DFT results

According to DFT-r2SCAN, Hf16CrZn15O48 (space group #1) has a calculated VBM–CBM gap of 1.07 eV.

At the DFT-r2SCAN level, CuLaSrSe3 (space group #62) shows a ΔEf of -1.83 eV/atom.

According to the study of a molecule's splitting in DFT (r2SCAN, on a path from the gas that only a learned potential relaxed), a (100) slab of B2 ZnZr (remark: on the Zr side of (100)) has a dissociative adsorption barrier of gas-phase H2 (r2SCAN) of 0 eV.

At the DFT-r2SCAN level, a (02-21) slab of Sn2CuPt (space group #164) shows a workfunction of 4.42 eV.

At the DFT-r2SCAN level, Sn6Ru3Ba (space group #63) shows a shear modulus G of 36 GPa and a modulus of elasticity of 92 GPa.

According to DFT-r2SCAN, Hf5NbSi4 (space group P4/m) has a ΔEf of -0.85 eV/atom.

At the HSE06, as a correction to r2SCAN level, the (011) surface of AgTa3O8 (space group Ibam) (remark: about 1.1 eV less on a face of like energy) shows an E_vac − EC (HSE06) of 4.43 eV and a HSE06 ionization potential of 8.15 eV.

According to r2SCAN+U, NiTi2O5 (space group Cmcm) has a bulk modulus of 185 GPa.

According to DFT-r2SCAN, a (121) slab of AlGaMgSe4 (space group #82) has a surface energy of 0.59 J/m2.

At the r2SCAN+rVV10, against HSE06's band edges level, B on Si's site in CdI2-type SiS2 (space group P-3m1) shows a deepest defect level measured from the nearest band edge of 1.04 eV, a defect donor level below the conduction band edge of 1.31 eV and a dopant acceptor ionization energy EA − EV of 1.04 eV.

At the derived from HSE06, and from the study of a defect (r2SCAN, against HSE06's band edges) level, a Mn atom occupying a Ti lattice site (MnTi) in TiGeO4 (space group #65) shows an absolute energy offset of the manganese acceptor level from the closer of the valence and conduction band edges of 0.44 eV.

At the RPBE level, a (110) slab of Au4Pd4Zr (space group #139) shows an Ead of H using RPBE of 0.09 eV.

At the the study of a defect (r2SCAN, against HSE06's band edges, with one trapped carrier's self-interaction removed) level, a Tl atom occupying a Cd lattice site (TlCd) in ordered Cd0.5Zn0.5S (space group #115) shows a defect formation energy for a midgap Fermi level, minimized over the allowed atomic chemical potentials of 0.32 eV.

At the the study of adsorption in HSE06 (starting from r2SCAN+rVV10's structures) level, a (100) slab of Pr2PbSe4 (space group #122) shows a DFT-HSE06 adsorption energy of atomic oxygen of 1.25 eV, a DFT-HSE06 adsorption energy of atomic sulfur of 0.13 eV and a HSE06 adsorption energy difference ΔE_O* − ΔE_S* of 1.12 eV.

According to HSE06+D3, TaCuS3 (space group #62) has a ΔEf of -0.85 eV/atom.

At the the RPA on formation and cohesion (on r2SCAN's orbitals) level, SnIn5 (space group #65) (remark: from fcc In and white Sn) shows an E_f (RPA) of 0.02 eV/atom.